r2SCAN meta-GGA gives ScCoIr$_{2}$B$_{2}$ in Cccm (+2% biaxial strain in the (010) plane, other dimensions held) an average DOS within approximately ±0.4 eV of the Fermi level of 0.427 states/eV per atom, a strain-induced change in total energy of 17.00 meV atom⁻¹ and an average in-plane stress (σ$_{xx}$ + σ$_{yy}$)/2 (tensile > 0) of 10.78 GPa.

HSE06 hybrid DFT predicts that Ca$_{2}$AgSn in Fm-3m has a theoretical band gap of 0.0 eV.

SevenNet-0 (machine-learned potential) predicts that Hf$_{4}$ON in Cmmm has a formation energy from the elements of -1.4 eV/atom.

r²SCAN+SOC gives Cd$_{5}$Se$_{4}$Te in I4/mmm (remark: doubtful: it includes the strain energy of another functional's geometry) a formation energy from the elements of -0.6 eV/atom.

r2SCAN meta-GGA predicts that KBaBi in F-43m has a crystallographic density D$_{x}$ of 4.361 g/cm^3, a nearest-neighbor distance averaged over all atoms of 3.626 Å, a cell parameter a of 8.373 Å and an average distance from Bi to its 8 nearest neighbors of 3.626 Å.

PET-MAD-S 1.6 (machine-learned potential) predicts that ZrWSn$_{2}$Se$_{4}$S$_{4}$ in P-1 has a formation energy from the elements of -0.8 eV/atom.

vdW-DF3-opt1 predicts that CaPd3Ge in P4mm has an average DOS within approximately ±0.2 eV of the Fermi level of 0.250 states/eV per atom.

r²SCAN-L gives cobalt digermanide in Fm-3m an average DOS within approximately ±0.4 eV of the Fermi level of 0.547 states/eV per atom.